{"compound": "thermal ALD of Rh on Rh(211) from Rh(CH2CHCH2)3, then H2O", "system": "doses: 10 Pa for 2 s then 100 Pa for 10 s, with 5 s purges", "method": "a mean-field microkinetic model on r²SCAN+rVV10//rev-vdW-DF2 (worse than guessing on published processes)", "remark": "this model missed its lab check; every site acts as a step edge in the model; the precursor already loosens a ligand as it lands; the model has no sink for the precursor's carbon, so any that stays limits growth; the slab's lower magnetic state isn't used; no growth of Rh, with solid C favoured; that may be false, as this functional puts deposition too far uphill", "net Rh atom uptake per ALD cycle at 100 °C [atoms/nm²]": 0.00, "net Rh atom uptake per ALD cycle at 200 °C [atoms/nm²]": 0.073}
{"compound": "thermal ALD of RhSi on Si-terminated MnP-type RhSi(011) (b < a < c) using RhCl3 followed by SiH3Cl", "system": "doses: 10 Pa for 2 s then 100 Pa for 10 s, with 5 s purges", "method": "a mean-field microkinetic model on optB88-vdW//rev-vdW-DF2 (worse than guessing on published processes)", "remark": "this model missed its lab check; growth from the precursor alone may be false; some by-products' volatility is assumed; saturation is unsure, as dense layers rebuild the surface; unlimited, CVD-like growth from an endless supply of gas; the amount may depend on the film's assumed reach", "net Rh atom uptake per ALD cycle at 200 °C [atoms/nm²]": 17, "net Si atom uptake per ALD cycle at 200 °C [atoms/nm²]": 23}